Computed values

Crystal & System & Functional & Remark & Result \\
\hline
LaAlO$_{3}$ in the amorphous state & reaction Al-O + H2 → Al-H + H-O of one molecule with one Al-O bond, single site chosen for a low-energy product: bond length 1.71 Å, Al under attack bound to 4 O, departing O bound to 1 Al and 2 La with angles of 128° and 130° to that bond & r²SCAN+rVV10 & this method missed its lab check on reaction energies; a learned potential made the glass; other bonds change too; the search is unsure in glasses with a metal; the molecule splits at another bond first; the attacked bond doesn't fully break & free energy of reaction (each gas at 1 bar, 25 °C) 0.53 eV; free energy of reaction (each gas at 1 bar, 400 °C) 1.05 eV; free energy of reaction (each gas at 1 bar, 900 °C) 1.75 eV \\
reaction Rh(EtCp)(chd)* + O* → Rh(cyclo[CH2CHCHCHCHCH])(EtCp)* + OH* on Rh(111) & chd: 1,3-cyclohexadiene & harmonic transition-state theory on RPBE//rev-vdW-DF2 & an adsorbate's ring lies on the surface, and has nearly left its metal & log10 of the backward rate constant in s⁻¹ (300 °C, per site at unit coverages) -4.3 \\
gallium zinc oxide (amorphous, 1 Ga per 1 Zn) & Ga atom (bonded to 4 O; 3.40 Å from the defect) at interstitial H (charge -1; as H on metal; nearest metals Zn at 1.6 Å, Zn at 1.8 Å, Ga at 3.1 Å, Ga at 3.1 Å and Zn at 3.3 Å) & DFT-r2SCAN & such values missed their lab check; a learned potential made the glass; usually not the lowest form at this charge & quadrupole coupling C_Q of ⁷¹Ga 21.0 MHz; field-gradient asymmetry η 0.64 \\
amorphous indium gallium zinc oxide with an atomic ratio of In:Ga:Zn = 5:1:3 & O atom (bonded to 1 In and 3 Zn; to 2 In and 2 Zn without the defect; 3.30 Å from the defect) at an O vacancy with one H 2.5 Å away (charge -1; as H on metal; the missing O was bonded to 2 In, 1 Ga and 1 Zn; the metals nearest to the vacant site are In at 1.8 Å, In at 1.9 Å, In at 2.7 Å, In at 3.3 Å and Ga at 3.6 Å) & LAK on r²SCAN geometries & such values missed their lab check; a learned potential made the glass; it may ionize in a larger cell; metals trap two of the electrons, and in HSE06 such forms are almost never as stable as charge +1 & quadrupole coupling C_Q of ¹⁷O -2.13 MHz \\